Calculated properties

At the LAK on r2SCAN geometries level, interstitial H (charge 0; as H on metal; nearest metals Zn at 1.6 Å, Ga at 3.5 Å, Ga at 4.1 Å, Ga at 4.2 Å and In at 4.4 Å) in low-density amorphous InGaZnO4 (4.75 g/cm³) (remark: not checked against measurements; a learned potential made the glass; this form is never the stable one in HSE06) shows a standard deviation of the complete electron paramagnetic resonance line shape from hyperfine coupling to indium, gallium and hydrogen nuclei of 14.3 mT, an overall ESR hyperfine broadening from In, Ga and H nuclei (standard deviation σ, single dominant nucleus excluded) of 8.3 mT and a normalized participation ratio of the spin density (~170-atom cell) of 0.036.